DFT results

Cu19Ca2Li8 (space group P-3m1); r2SCAN+rVV10; formation energy per atom: 0.0 eV/atom
Ba2MgH6 (space group P-3m1), Cs on Ba's site; derived from HSE06, and from the study of a defect (r2SCAN+rVV10, against HSE06's band edges); depth of the dopant acceptor level from the nearest band edge: 1.57 eV
Mg4Sr3Si4 (space group I4/mmm); r²SCAN; modulus of elasticity in shear: 39 GPa; E-modulus: 92 GPa
Cd3TeSe2 (space group P3m1); G0W0 with spin-orbit coupling; computed energy band gap: 0.9 eV
Sc2AuB3 (space group P-3m1), (0001) surface; r²SCAN; surface energy per unit area: 0.8 J m-2
Mo2WTe6 (space group Cm); HSE06; computed energy band gap: 1.3 eV
vanadium disulfide (space group P3); r2SCAN+rVV10 (remark: the magnetic order is undecided); net spin moment: 0.0 Bohr magnetons per atom
MgZrN2 (space group R-3m), neutral N vacancy, N-rich; r²SCAN; energy of formation: 3.8 eV
Mn5Ge3 (space group P63/mcm), (10-12) surface; r²SCAN; surface energy per unit area: 1.1 J m-2
ZnB4N4 (space group P-3m1), neutral V_N defect, N-rich regime; r²SCAN; energy of formation: 7.8 eV
VTi2N3 (space group P6_3/mmc); r²SCAN; computed energy band gap: 0.0 eV
Au4Nb2Ta7C6 (space group P2/m); PBEsol; net spin moment: 0.0 Bohr magnetons per atom
Zn16Ca7GeSb16 (space group C2/m); HSEsol; computed energy band gap: 0.6 eV
Bi2SnMg (space group I-42d); r2SCAN+rVV10; formation energy per atom: 0.0 eV/atom
(221)-oriented NbZr2Si2 surface (space group P4/mbm); r²SCAN; work function Φ: 4.0 eV
(211)-oriented polonium dioxide surface (space group Fm-3m); r2SCAN+rVV10 (remark: perhaps lowered by a distortion); surface energy per unit area: 0.8 J m-2